According to r2SCAN, tetragonal Y₂MgRh₄As₃ in P-4m2, tetragonal has a reflectivity at 450 nm of 45 %, a reflectivity at 550 nm of 46 %, a reflectivity at 633 nm of 44 % and a reflectivity at 650 nm of 44 %.